First-principles data

a collision-limit estimate on CCSD(T)//PBE0-D3(BJ) gives the gas-phase reaction Si(allyl)H3 → SiH3 + allyl (remark: not checked against measurements; the program warned about an electronic state) a log10 of an upper bound on the high-pressure rate constant in s⁻¹ (200 °C) of -15.2, a log10 of an upper bound on the high-pressure rate constant in s⁻¹ (300 °C) of -9.4 and a log10 of an upper bound on the high-pressure rate constant in s⁻¹ (400 °C) of -5.4.

a collision-limit estimate on r2SCAN-D4//PBE0-D3(BJ) gives the gas-phase reaction MgCpMe → MgCp + Me (remark: not checked against measurements) a log10 of an upper bound on the high-pressure rate constant in s⁻¹ (200 °C) of -9.5, a log10 of an upper bound on the high-pressure rate constant in s⁻¹ (300 °C) of -4.7 and a log10 of an upper bound on the high-pressure rate constant in s⁻¹ (400 °C) of -1.3.

a collision-limit estimate on ωB97M-V//PBE0-D3(BJ) predicts that the gas-phase reaction ZnMe(NEtMe) → ZnMe + NEtMe (remark: not checked against measurements) has a log10 of an upper bound on the high-pressure rate constant in s⁻¹ (200 °C) of -13.8, a log10 of an upper bound on the high-pressure rate constant in s⁻¹ (300 °C) of -8.1 and a log10 of an upper bound on the high-pressure rate constant in s⁻¹ (400 °C) of -4.2.

a collision-limit estimate on PBE0-D3(BJ) gives the gas-phase reaction SO2Cl2 → SOCl2 + O (remark: not checked against measurements) a log10 of an upper bound on the high-pressure rate constant in s⁻¹ (200 °C) of -24.9, a log10 of an upper bound on the high-pressure rate constant in s⁻¹ (300 °C) of -17.4 and a log10 of an upper bound on the high-pressure rate constant in s⁻¹ (400 °C) of -12.1.

a collision-limit estimate on ωB97M(2)//PBE0-D3(BJ) gives the gas-phase reaction W(NEt2)6 → W(NEt2)5 + NEt2 (remark: not checked against measurements) a log10 of an upper bound on the high-pressure rate constant in s⁻¹ (200 °C) of 0.7, a log10 of an upper bound on the high-pressure rate constant in s⁻¹ (300 °C) of 4.5 and a log10 of an upper bound on the high-pressure rate constant in s⁻¹ (400 °C) of 7.2.

a collision-limit estimate on ωB97M(2)//PBE0-D3(BJ) gives the gas-phase reaction Ti(NMe2)3(OMe) → Ti(NMe2)2(OMe) + NMe2 (remark: not checked against measurements) a log10 of an upper bound on the high-pressure rate constant in s⁻¹ (200 °C) of -16.5, a log10 of an upper bound on the high-pressure rate constant in s⁻¹ (300 °C) of -10.2 and a log10 of an upper bound on the high-pressure rate constant in s⁻¹ (400 °C) of -5.7.

a collision-limit estimate on CCSD(T)//PBE0-D3(BJ) gives the gas-phase reaction NbCl5(PMe3) → NbCl5 + PMe3 (remark: not checked against measurements) a log10 of an upper bound on the high-pressure rate constant in s⁻¹ (200 °C) of 3.8, a log10 of an upper bound on the high-pressure rate constant in s⁻¹ (300 °C) of 6.3 and a log10 of an upper bound on the high-pressure rate constant in s⁻¹ (400 °C) of 8.0.

a collision-limit estimate on ωB97M-V//PBE0-D3(BJ) gives the gas-phase reaction InF3(PH3) → InF3 + PH3 (remark: not checked against measurements) a log10 of an upper bound on the high-pressure rate constant in s⁻¹ (200 °C) of 7.8, a log10 of an upper bound on the high-pressure rate constant in s⁻¹ (300 °C) of 9.4 and a log10 of an upper bound on the high-pressure rate constant in s⁻¹ (400 °C) of 10.4.

a collision-limit estimate on ωB97M-V//PBE0-D3(BJ) gives the gas-phase reaction SiMe3(OEt) → SiMe3 + OEt (remark: not checked against measurements) a log10 of an upper bound on the high-pressure rate constant in s⁻¹ (200 °C) of -34.7, a log10 of an upper bound on the high-pressure rate constant in s⁻¹ (300 °C) of -25.2 and a log10 of an upper bound on the high-pressure rate constant in s⁻¹ (400 °C) of -18.5.

a collision-limit estimate on CCSD(T)//PBE0-D3(BJ) predicts that the gas-phase reaction SnHBr3 → SnBr3 + H (remark: not checked against measurements) has a log10 of an upper bound on the high-pressure rate constant in s⁻¹ (200 °C) of -14.6, a log10 of an upper bound on the high-pressure rate constant in s⁻¹ (300 °C) of -9.2 and a log10 of an upper bound on the high-pressure rate constant in s⁻¹ (400 °C) of -5.3.

a collision-limit estimate on ωB97M(2)//PBE0-D3(BJ) predicts that the gas-phase reaction Ti(vinyl)(NMe2)3 → Ti(NMe2)3 + vinyl (remark: not checked against measurements) has a log10 of an upper bound on the high-pressure rate constant in s⁻¹ (200 °C) of -16.6, a log10 of an upper bound on the high-pressure rate constant in s⁻¹ (300 °C) of -10.4 and a log10 of an upper bound on the high-pressure rate constant in s⁻¹ (400 °C) of -6.1.

a collision-limit estimate on r2SCAN-D4//PBE0-D3(BJ) predicts that the gas-phase reaction Zn(iPrCp)2 → Zn(iPrCp) + iPrCp (remark: not checked against measurements) has a log10 of an upper bound on the high-pressure rate constant in s⁻¹ (200 °C) of -4.3, a log10 of an upper bound on the high-pressure rate constant in s⁻¹ (300 °C) of 0.2 and a log10 of an upper bound on the high-pressure rate constant in s⁻¹ (400 °C) of 3.5.

a collision-limit estimate on ωB97M(2)//PBE0-D3(BJ) predicts that the gas-phase reaction ZrCpI3 → ZrCpI2 + I (remark: not checked against measurements) has a log10 of an upper bound on the high-pressure rate constant in s⁻¹ (200 °C) of -18.3, a log10 of an upper bound on the high-pressure rate constant in s⁻¹ (300 °C) of -12.2 and a log10 of an upper bound on the high-pressure rate constant in s⁻¹ (400 °C) of -7.9.

a collision-limit estimate on r2SCAN-D4//PBE0-D3(BJ) predicts that the gas-phase reaction Pt(CO)3(PF3) → Pt(CO)3 + PF3 (remark: not checked against measurements) has a log10 of an upper bound on the high-pressure rate constant in s⁻¹ (200 °C) of 9.3, a log10 of an upper bound on the high-pressure rate constant in s⁻¹ (300 °C) of 10.9 and a log10 of an upper bound on the high-pressure rate constant in s⁻¹ (400 °C) of 12.1.

a collision-limit estimate on PBE0-D3(BJ) predicts that the gas-phase reaction GaMe2(OH) → GaMe(OH) + Me (remark: not checked against measurements) has a log10 of an upper bound on the high-pressure rate constant in s⁻¹ (200 °C) of -15.2, a log10 of an upper bound on the high-pressure rate constant in s⁻¹ (300 °C) of -9.3 and a log10 of an upper bound on the high-pressure rate constant in s⁻¹ (400 °C) of -5.3.

a collision-limit estimate on PBE0-D3(BJ) predicts that the gas-phase reaction BMe(OMe)2 → BMe(OMe) + OMe (remark: not checked against measurements) has a log10 of an upper bound on the high-pressure rate constant in s⁻¹ (200 °C) of -39.5, a log10 of an upper bound on the high-pressure rate constant in s⁻¹ (300 °C) of -29.2 and a log10 of an upper bound on the high-pressure rate constant in s⁻¹ (400 °C) of -22.0.

a collision-limit estimate on ωB97M(2)//PBE0-D3(BJ) gives the gas-phase reaction SiH3(CH2SiMe3) → SiH3 + CH2SiMe3 (remark: not checked against measurements) a log10 of an upper bound on the high-pressure rate constant in s⁻¹ (200 °C) of -22.1, a log10 of an upper bound on the high-pressure rate constant in s⁻¹ (300 °C) of -14.9 and a log10 of an upper bound on the high-pressure rate constant in s⁻¹ (400 °C) of -9.8.

a collision-limit estimate on CCSD(T)//PBE0-D3(BJ) gives the gas-phase reaction BMe3(NMe3) → BMe3 + NMe3 (remark: not checked against measurements) a log10 of an upper bound on the high-pressure rate constant in s⁻¹ (200 °C) of 11.5 and a log10 of an upper bound on the high-pressure rate constant in s⁻¹ (300 °C) of 12.9.

a collision-limit estimate on PBE0-D3(BJ) predicts that the gas-phase reaction MgCl(NH2) → MgCl + NH2 (remark: not checked against measurements) has a log10 of an upper bound on the high-pressure rate constant in s⁻¹ (200 °C) of -18.9, a log10 of an upper bound on the high-pressure rate constant in s⁻¹ (300 °C) of -12.6 and a log10 of an upper bound on the high-pressure rate constant in s⁻¹ (400 °C) of -8.2.

a collision-limit estimate on ωB97M(2)//PBE0-D3(BJ) predicts that the gas-phase reaction TaCl(OH)4 → TaCl(OH)3 + OH (remark: not checked against measurements) has a log10 of an upper bound on the high-pressure rate constant in s⁻¹ (200 °C) of -32.5, a log10 of an upper bound on the high-pressure rate constant in s⁻¹ (300 °C) of -23.4 and a log10 of an upper bound on the high-pressure rate constant in s⁻¹ (400 °C) of -17.1.

a collision-limit estimate on r2SCAN-D4//PBE0-D3(BJ) predicts that the gas-phase reaction CuCp(py) → CuCp + pyridine (py: pyridine) (remark: not checked against measurements) has a log10 of an upper bound on the high-pressure rate constant in s⁻¹ (200 °C) of -4.4, a log10 of an upper bound on the high-pressure rate constant in s⁻¹ (300 °C) of -0.7 and a log10 of an upper bound on the high-pressure rate constant in s⁻¹ (400 °C) of 1.9.

a collision-limit estimate on ωB97M-V//PBE0-D3(BJ) predicts that the gas-phase reaction LaCp2Cl → LaCp2 + Cl (remark: not checked against measurements) has a log10 of an upper bound on the high-pressure rate constant in s⁻¹ (200 °C) of -43.9, a log10 of an upper bound on the high-pressure rate constant in s⁻¹ (300 °C) of -33.5 and a log10 of an upper bound on the high-pressure rate constant in s⁻¹ (400 °C) of -26.2.

a collision-limit estimate on ωB97M-V//PBE0-D3(BJ) predicts that the gas-phase reaction Pt(guan)2 → Pt(guan) + guan (guan: N,N'-diisopropyl-2-dimethylamidoguanidinato) (remark: not checked against measurements) has a log10 of an upper bound on the high-pressure rate constant in s⁻¹ (200 °C) of -27.5, a log10 of an upper bound on the high-pressure rate constant in s⁻¹ (300 °C) of -18.8 and a log10 of an upper bound on the high-pressure rate constant in s⁻¹ (400 °C) of -12.7.

a collision-limit estimate on CCSD(T)//PBE0-D3(BJ) predicts that the gas-phase reaction In(SiMe3)Cl2 → InCl2 + SiMe3 (remark: not checked against measurements) has a log10 of an upper bound on the high-pressure rate constant in s⁻¹ (200 °C) of -12.3, a log10 of an upper bound on the high-pressure rate constant in s⁻¹ (300 °C) of -7.0 and a log10 of an upper bound on the high-pressure rate constant in s⁻¹ (400 °C) of -3.2.